First-principles data

the reaction SiH3N(CH3)2* → N(CH3)2* + SiH3* on Co/Si-terminated CoSi(100) precovered with 1.9 (EtCp) per nm², 1.56 nm² cell; harmonic transition-state theory on r²SCAN+rVV10//rev-vdW-DF2 (remark: the same calculation in rev-vdW-DF2 missed its lab check on clean surfaces' barriers; the energy of spin polarization is rev-vdW-DF2's; only an estimate, as no saddle converged; the slab's lower magnetic state isn't used; may be too fast, as any rise to the separated fragments isn't counted); log10 of the reactive sticking probability at 300 °C, assuming no blocking by the layer -0.3
surface reaction MoO2F2_ads → MoOF2_ads + O_ads on Mo(110) with 10.7 × 10¹⁴ cm⁻² of preadsorbed F, supercell area of 1.12 nm²; harmonic transition-state theory on r²SCAN+rVV10//rev-vdW-DF2 (remark: the same calculation in rev-vdW-DF2 missed its lab check on clean surfaces' barriers; the layer has a lower arrangement that the search missed; the layer rearranges into a higher form than its reference, and a lower one may exist; only an estimate, as no saddle converged; may be too fast, as any rise to the separated fragments isn't counted); log10 of the reactive sticking probability at 300 °C, assuming no blocking by the layer 0.0
surface reaction HCOOH_ads → COOH_ads + H_ads on Ir(111) with 3.9 × 10¹⁴ cm⁻² of preadsorbed CO, supercell area of 1.03 nm²; harmonic transition-state theory on RPBE//rev-vdW-DF2 (remark: any barrier to entering the layer is left out); log10 of the reactive sticking probability at 300 °C, assuming no blocking by the layer -13.8
reaction CH3CH2I* → C2H5* + I* on Ru(0001) precovered with 0.6 p-cymene per nm², 1.59 nm² cell, cymene: p-cymene; harmonic transition-state theory on optB88-vdW//rev-vdW-DF2 (remark: the same calculation in rev-vdW-DF2 missed its lab check on clean surfaces' barriers; any barrier to entering the layer is left out); log10 of the reactive sticking probability at 300 °C, assuming no blocking by the layer 0.0